First-principles data

- ZrSnSe4 in P2/m, on the lattice of ZrPtSe4: r²SCAN+D3(BJ) average distance from each atom to its closest neighbor 2.661 Å, average of the 6 shortest interatomic distances from the Sn site 2.679 Å
- Mn3Rh in P-4m2, +5.4% shear strain between [001] and [110]: GGA-PBEsol average distance from each atom to its closest neighbor 2.482 Å, minimum distance from Mn to its nearest neighbors 2.477 Å, largest Mn–ligand distance in the first coordination shell 2.659 Å
- aluminium tetraoxycarbide in Cmc2$_1$, applied [010]–[100] shear of +6.75%: HSE06 hybrid DFT average distance from each atom to its closest neighbor 1.797 Å, minimum distance from Al to its nearest neighbors 1.749 Å, largest Al–ligand distance in the first coordination shell 1.955 Å
- Cs$_2$TeAt$_6$ in I4/m, cell parameters taken from Rb$_2$TeAt$_6$: HSE06 hybrid DFT average distance from each atom to its closest neighbor 3.262 Å, average of the 8 shortest interatomic distances from the Cs site 4.115 Å
- LaCuGe in P-6m2, on the lattice of UCuGe: GGA-PBEsol average distance from each atom to its closest neighbor 2.582 Å, average of the 12 shortest interatomic distances from the La site 3.026 Å
- BaSrTl$_2$I$_6$ in R3, +4.5% axial strain along [0001] at fixed cross-section: r2SCAN meta-GGA average distance from each atom to its closest neighbor 3.395 Å, minimum distance from Tl to its nearest neighbors 3.567 Å, largest Tl–ligand distance in the first coordination shell 3.623 Å
- SnMgSSe, free-standing 2D crystal, ε$_{biax}$ = +0.75% in plane: GGA-PBEsol average distance from each atom to its closest neighbor 2.550 Å, vertical height h between the lowest and highest atoms 4.699 Å, minimum distance from Se to its nearest neighbors 2.753 Å, largest Se–ligand distance in the first coordination shell 2.753 Å
- Cd$_2$SnPbPAs$_3$ in P1, (001) biaxial strain, ε$_∥$ = +3%, ε$_⊥$ = 0: GGA-PBEsol average distance from each atom to its closest neighbor 2.631 Å, minimum distance from Sn to its nearest neighbors 2.577 Å, largest Sn–ligand distance in the first coordination shell 2.672 Å
- MgGa$_2$HfO$_6$ in R3, +3% axial strain along [0001] at fixed cross-section: HSE06 hybrid DFT average distance from each atom to its closest neighbor 1.954 Å, minimum distance from Mg to its nearest neighbors 2.082 Å, largest Mg–ligand distance in the first coordination shell 2.152 Å
- Ba$_4$Ca$_2$SnGeTe$_8$ in C2/m, applied [001]–[010] shear of +4.5%: r2SCAN meta-GGA average distance from each atom to its closest neighbor 3.211 Å, minimum distance from Ca to its nearest neighbors 3.151 Å, largest Ca–ligand distance in the first coordination shell 3.321 Å
- AgW$_3$ in Fm$\bar{3}$m, cell parameters taken from FeW$_3$: GGA-PBEsol average distance from each atom to its closest neighbor 2.667 Å, average of the 8 shortest interatomic distances from the Ag site 2.667 Å
- Al$_2$TiN$_3$ in Cmmm, cell parameters taken from Sc$_2$TiN$_3$: r2SCAN meta-GGA average distance from each atom to its closest neighbor 2.159 Å, average of the 6 shortest interatomic distances from the Al site 2.192 Å
- Ba2SiO4 in P21/m, -3.6% biaxial strain in the (100) plane, other dimensions held: HSE06 hybrid DFT average distance from each atom to its closest neighbor 1.913 Å, minimum distance from Si to its nearest neighbors 1.628 Å, largest Si–ligand distance in the first coordination shell 1.631 Å
- Fe4Ni3 in I4/mmm, -3.6% uniaxial strain along [001], other dimensions held: r2SCAN meta-GGA average distance from each atom to its closest neighbor 2.450 Å, minimum distance from Ni to its nearest neighbors 2.429 Å, largest Ni–ligand distance in the first coordination shell 2.491 Å
- Cs2KRbMg2Cd2Sb4 in Fmm2, +2.4% uniaxial strain along [100], other dimensions held: HSE06 hybrid DFT average distance from each atom to its closest neighbor 3.218 Å, minimum distance from Rb to its nearest neighbors 3.737 Å, largest Rb–ligand distance in the first coordination shell 4.456 Å
- Ca$_5$Au$_4$Mg in P4/mmm, +2.4% axial strain along [001] at fixed cross-section: r2SCAN meta-GGA average distance from each atom to its closest neighbor 3.169 Å, minimum distance from Au to its nearest neighbors 3.101 Å, largest Au–ligand distance in the first coordination shell 3.179 Å
- hexagonal mercury oxide, +2% axial strain along [11$\bar{2}$0] at fixed cross-section: HSE06+D3 average distance from each atom to its closest neighbor 2.029 Å, minimum distance from O to its nearest neighbors 2.029 Å, largest O–ligand distance in the first coordination shell 2.029 Å
- RuNiCo$_4$ in C2/m, cell parameters taken from RuIrCo$_4$: GGA-PBEsol average distance from each atom to its closest neighbor 2.444 Å, average of the 12 shortest interatomic distances from the Ni site 2.581 Å
- TiW$_2$AlC$_2$ in P6$_3$/mmc, (0001) biaxial strain, ε$_∥$ = +3%, ε$_⊥$ = 0: r2SCAN meta-GGA average distance from each atom to its closest neighbor 2.269 Å, minimum distance from Ti to its nearest neighbors 2.197 Å, largest Ti–ligand distance in the first coordination shell 2.197 Å
- Ag$_2$ZnSiS$_4$ in Pc, +3% axial strain along [010] at fixed cross-section: HSE06 hybrid DFT average distance from each atom to its closest neighbor 2.278 Å, minimum distance from Si to its nearest neighbors 2.136 Å, largest Si–ligand distance in the first coordination shell 2.150 Å
- CdAlAsTe in R3m, cell parameters taken from CdAlSbTe: r2SCAN meta-GGA average distance from each atom to its closest neighbor 2.692 Å, average of the 4 shortest interatomic distances from the As site 2.679 Å
- TiNbCd$_8$ in P4/m, cell parameters taken from TiNbAu$_8$: GGA-PBEsol average distance from each atom to its closest neighbor 2.837 Å, average of the 12 shortest interatomic distances from the Cd site 2.871 Å
- SnSiP2 in I-42d, on the lattice of ZnSiP2: r2SCAN meta-GGA average distance from each atom to its closest neighbor 2.228 Å, average of the 4 shortest interatomic distances from the Sn site 2.508 Å
- Nb3Pt2 in P63/mmc, on the lattice of Mo3Pt2: GGA-PBEsol average distance from each atom to its closest neighbor 2.586 Å, first-shell ⟨d⟩ at the Nb site 2.661 Å
- Sc$_4$SbTe$_4$ in C2/m, +2% axial strain along [001] at fixed cross-section: r2SCAN meta-GGA average distance from each atom to its closest neighbor 2.927 Å, minimum distance from Te to its nearest neighbors 2.916 Å, largest Te–ligand distance in the first coordination shell 2.988 Å
- Hf$_3$InO in Cmcm, cell parameters taken from Ti$_3$InO: r2SCAN meta-GGA average distance from each atom to its closest neighbor 2.276 Å, average of the 2 shortest interatomic distances from the Hf site 2.159 Å
- MnAl$_6$ in Cmcm, applied [001]–[100] shear of +1.2%: r2SCAN meta-GGA average distance from each atom to its closest neighbor 2.478 Å, minimum distance from Mn to its nearest neighbors 2.414 Å, largest Mn–ligand distance in the first coordination shell 2.612 Å
- La3SeO3 in R-3, on the lattice of La3SO3: r2SCAN meta-GGA average distance from each atom to its closest neighbor 2.481 Å, average of the 6 shortest interatomic distances from the Se site 3.063 Å
- SrLaCu$_2$Ge$_{12}$ in I4/mmm, (100) biaxial strain, ε$_∥$ = +1%, ε$_⊥$ = 0: r2SCAN meta-GGA average distance from each atom to its closest neighbor 2.608 Å, minimum distance from Cu to its nearest neighbors 2.592 Å, largest Cu–ligand distance in the first coordination shell 2.970 Å
- Ta$_2$SnTe$_4$ in Imm2, cell parameters taken from Ta$_2$SnSe$_4$: r2SCAN meta-GGA average distance from each atom to its closest neighbor 2.744 Å, first-shell ⟨d⟩ at the Te site 2.764 Å
- BaVNiAs$_2$ in I$\bar{4}$m2, ++− spin pattern: GGA-PBEsol average distance from each atom to its closest neighbor 2.593 Å
- GaBAs$_2$ in Cm, cell parameters taken from AlBAs$_2$: r2SCAN meta-GGA average distance from each atom to its closest neighbor 2.198 Å, average of the 4 shortest interatomic distances from the Ga site 2.395 Å